formula; symmetry; case; functional; electron work function [eV]
BaMnFeP2; I-4m2; (100) surface plane, 5.7 Å film; HSE; 3.18